Computed values

Cu3PAs (Pmm2)
functional: DFT-LDA
electronic density of states near the Fermi level (within about 0.4 eV): 0.482 states/eV per atom

rhombohedral TaNbC2 (No. 166), substitutional tungsten on the niobium site, substituted fraction x = 1/7
functional: r2SCAN+rVV10
electronic density of states near the Fermi level (within about 0.4 eV): 0.329 states/eV per atom

GeSi7 (R3), neutral Ge-on-Si antisite (site 2 of 3), 32-atom cell
functional: DFT-LDA
electronic density of states near the Fermi level (within about 0.4 eV): 0.129 states/eV per atom

hexagonal MoTaS2Se2 (No. 187), neutral molybdenum-on-tantalum antisite, 24-site supercell
functional: DFT (PBE)
remark: doubtful
electronic density of states near the Fermi level (within about 0.4 eV): 0.323 states/eV per atom

hexagonal Pt2Sn3 (No. 194), neutral tin vacancy (6-fold site), 30-site supercell
functional: DFT (PBEsol)
electronic density of states near the Fermi level (within about 0.4 eV): 0.377 states/eV per atom

trigonal In2GaSb3 (No. 156), neutral antimony vacancy (next to 4 In), 24-site supercell
functional: DFT (PBEsol)
remark: doubtful
electronic density of states near the Fermi level (within about 0.4 eV): 0.190 states/eV per atom

ThCr2Si2-type BaRh2As2 (No. 139)
functional: r2SCAN meta-GGA
electronic density of states near the Fermi level (within about 0.4 eV): 0.667 states/eV per atom

orthorhombic ZrTiSi2 (No. 31), substitutional germanium on the silicon site (next to 2 Si, 4 Ti and 3 Zr), substituted fraction x = 1/16
functional: DFT (PBEsol)
electronic density of states near the Fermi level (within about 0.4 eV): 0.367 states/eV per atom

monoclinic Ta4NbVC4 (No. 12), substitutional zirconium on the tantalum site (site 1 of 2), x_Zr = 12.5%
functional: DFT-LDA
electronic density of states near the Fermi level (within about 0.4 eV): 0.342 states/eV per atom

hexagonal Ni3Cu3Sn2 (No. 187)
functional: DFT (PBE)
electronic density of states near the Fermi level (within about 0.4 eV): 0.567 states/eV per atom

Mn2FeCo3Ni6 (Pmm2), Li substituting for Ni (site 5 of 6), 16.7% Li
functional: WC
electronic density of states near the Fermi level (within about 0.4 eV): 1.117 states/eV per atom
spin polarization near the Fermi level: -20.68 %
total magnetization of the cell: 15.93 μ_B
maximum atom-resolved spin moment: 3.083 μ_B

trigonal NbW2MoSe8 (No. 156), substitutional indium on the tungsten site (site 2 of 2), substituted fraction x = 1/8
functional: r2SCAN+D3(BJ)
electronic density of states near the Fermi level (within about 0.4 eV): 0.343 states/eV per atom

tetragonal CaPd2Ge2 (No. 139), substitutional silicon on the germanium site, -1.5% biaxial strain in the (001) plane (indexed on the ordered cell), 1 in 10
functional: DFT (PBE)
electronic density of states near the Fermi level (within about 0.4 eV): 0.531 states/eV per atom

monoclinic Pd4Si3Ge (No. 6)
functional: WC
electronic density of states near the Fermi level (within about 0.4 eV): 0.274 states/eV per atom
mixing energy relative to PdGe and PdSi in the Pnma structure: 4.550 meV per atom

Ti2HfCN2 (P-3m1)
functional: r2SCAN meta-GGA
electronic density of states near the Fermi level (within about 0.4 eV): 0.314 states/eV per atom

trigonal Zr2S3Te (No. 156), neutral tellurium vacancy, 24-site supercell
functional: PBE+D3(BJ)
remark: doubtful
electronic density of states near the Fermi level (within about 0.4 eV): 0.376 states/eV per atom

monoclinic Si5C3Ge2 (No. 8), substitutional boron on the carbon site (site 2 of 3), x_B = 11.1%
functional: GFN1-xTB (tight binding)
electronic density of states near the Fermi level (within about 0.4 eV): 0.088 states/eV per atom

tetragonal Sr2TiRuO6 (No. 123), substitutional nitrogen on the oxygen site (next to 2 Ru), x_N = 16.7%
functional: DFT (PBEsol)
electronic density of states near the Fermi level (within about 0.4 eV): 0.272 states/eV per atom
spin polarization near the Fermi level: -2.00 %
total magnetization of the cell: 0.124 μ_B
maximum atom-resolved spin moment: 0.082 μ_B

δ-WN, substitutional antimony on the tungsten site, x_Sb = 5.56%
functional: r2SCAN meta-GGA
electronic density of states near the Fermi level (within about 0.4 eV): 0.387 states/eV per atom

hexagonal ZrMoS4 (No. 187), neutral molybdenum-on-zirconium antisite, 24-site supercell
functional: LAK
electronic density of states near the Fermi level (within about 0.4 eV): 0.291 states/eV per atom

filled skutterudite LaOs4P12 (No. 204)
functional: DFT (PBE)
remark: doubtful
electronic density of states near the Fermi level (within about 0.4 eV): 0.238 states/eV per atom

rhombohedral InGaPSb (No. 160), substitutional cadmium on the gallium site, x_Cd = 25%
functional: DFT (PBEsol)
electronic density of states near the Fermi level (within about 0.4 eV): 0.166 states/eV per atom

hexagonal NbW2CN2 (No. 187), substitutional tantalum on the tungsten site, -2.4% biaxial strain in the (0001) plane (indexed on the ordered cell), 1 in 8
functional: DFT-LDA
electronic density of states near the Fermi level (within about 0.4 eV): 0.216 states/eV per atom

cubic Laves phase NbCr2, substitutional tantalum on the niobium site, x_Ta = 12.5%
functional: DFT (PBE)
remark: doubtful
electronic density of states near the Fermi level (within about 0.4 eV): 0.999 states/eV per atom

monoclinic Hf2TiVO8 (No. 10)
functional: DFT-LDA
remark: doubtful
electronic density of states near the Fermi level (within about 0.4 eV): 0.242 states/eV per atom
spin polarization near the Fermi level: 96.67 %

PtBi2 (P31m), Sn substituting for Bi (site 2 of 3), 1 in 18
functional: DFT (PBEsol)
electronic density of states near the Fermi level (within about 0.4 eV): 0.417 states/eV per atom

hexagonal SrGa2 (No. 191), substitutional tantalum on the strontium site, substituted fraction x = 1/8
functional: DFT (PBE)
electronic density of states near the Fermi level (within about 0.4 eV): 0.437 states/eV per atom

orthorhombic Fe2CoNi2 (No. 44)
functional: DFT (PBE)
electronic density of states near the Fermi level (within about 0.4 eV): 0.966 states/eV per atom
spin polarization near the Fermi level: -55.80 %
maximum atom-resolved spin moment: 2.654 μ_B

O1-CoO2, substitutional nitrogen on the oxygen site, substituted fraction x = 1/18
functional: rev-vdW-DF2
electronic density of states near the Fermi level (within about 0.4 eV): 0.871 states/eV per atom
spin polarization near the Fermi level: -33.86 %
total magnetization of the cell: 5.811 μ_B
maximum atom-resolved spin moment: 0.563 μ_B

orthorhombic YAlSi (No. 63), neutral silicon vacancy, 36-site supercell
functional: DFT (PBEsol)
electronic density of states near the Fermi level (within about 0.4 eV): 0.340 states/eV per atom

trigonal TaNb2WC2 (No. 156), neutral carbon vacancy (next to 3 Nb and 3 W), 24-site supercell
functional: DFT (PBE)
electronic density of states near the Fermi level (within about 0.4 eV): 0.569 states/eV per atom

hexagonal TiMoSe4 (No. 187), substitutional arsenic on the selenium site (next to 3 Mo), substituted fraction x = 1/16
functional: GFN1-xTB (tight binding)
electronic density of states near the Fermi level (within about 0.4 eV): 0.806 states/eV per atom